TiInO$_{3}$ (space group R3c) was studied in RPBE (remark: doubtful: it includes the strain energy of another functional's geometry), where its enthalpy of formation equals -2.04 eV per atom.
Within r2SCAN, a neutral vacancy on the germanium sublattice in Si$_{2}$GeN$_{4}$ (space group P2$_{1}$/m) (28-atom simulation cell) is found to have an average outward breathing displacement of the defect's nearest neighbours of 0.081 angstrom and a max. displacement of host atoms of 0.213 angstrom.
A neutral phosphorus-on-aluminum antisite in ordered AlP$_{0.5}$As$_{0.5}$ (space group P$\bar{4}$m2) (32-atom simulation cell) was studied in HSE03, where its calculated max. energy gap near E$_{F}$ equals 0.880 eV and its calculated energy gap between occupied and unoccupied states equals 0.273 eV.
monoclinic AlNbO$_{4}$(100) surface (film thickness 5.8 Å) was studied in HSE06@PBE, where its calculated lowest direct band-gap energy E$_{dir}$ equals 5.841 eV.
HfZrTiN$_{3}$(11$\bar{2}$0) surface (space group P3m1) (film thickness 6.3 Å) was studied in PBEsol, where its E$_{surf}$ equals 2.94 J/m^2.
Within PBE+D3, BaSeS(010) surface (space group Cc) (film thickness 4.9 Å) is found to have a CBM depth below vacuum of 3.83 eV.
Within LDA, IrPd$_{2}$NiGe$_{2}$(001) surface (space group P$\bar{4}$m2) (film thickness 19.3 Å) (remark: doubtful: it includes the strain energy of another functional's geometry) is found to have an E$_{surf}$ of 1.58 J/m^2.
The (110) surface of FeCoNi2B2 (space group Fmm2) (7.2 Å film) was studied in PBEsol, where its density of states N(E) averaged over approximately E$_{F}$ ± 0.2 eV equals 0.904 states/eV per atom, its spin polarisation near the Fermi level equals -45.19 % and its largest single-site spin moment (m$_{max}$) equals 2.546 μB.
Within HSE06, the neutral phosphorus self-interstitial in Ga$_{4}$NP$_{3}$ (space group P$\bar{4}$m2) (32-atom simulation cell) is found to have a calculated max. energy gap near E$_{F}$ of 1.003 eV, a calculated energy gap between occupied and unoccupied states of 1.003 eV, a total magnetization of the cell of 1 μB and a largest single-site spin moment (m$_{max}$) of 0.102 μB.
Within PBEsol, Fe$_{3}$Co$_{2}$(001) surface (space group I4/mmm) (film thickness 14.1 Å) is found to have a magnetization M of 2.34 Bohr magnetons per atom.
YScInN$_{3}$ (space group I4mm) was studied in LDA (remark: doubtful: it includes the strain energy of another functional's geometry), where its enthalpy of formation equals -1.46 eV per atom.
Within LDA, the (11-20) surface of InAlAsSb (space group R3m) (3.9 Å film) is found to have a CBM depth below vacuum of 4.09 eV.
Within SevenNet-0 (machine-learned potential), rock salt PbTe(001) surface (space group Fm$\bar{3}$m) (film thickness 9.7 Å) is found to have an E$_{surf}$ of 0.16 J/m^2.
Within PBEsol, a cadmium-for-gallium substitution in a sheet of GaS (1 in every 18 substituted) (remark: doubtful) is found to have a CBM depth below vacuum of 5.91 eV.
Within AM05, CsKAg2O2 (space group Immm) is found to have a conduction-band effective mass of 0.49 m_e.
Within PBEsol, a neutral Ga vacancy in In2GaSb3 (space group P3m1) (24-atom cell, from the pure elements) (remark: doubtful: it includes the strain energy of another functional's geometry) is found to have a defect formation energy of 2.35 eV.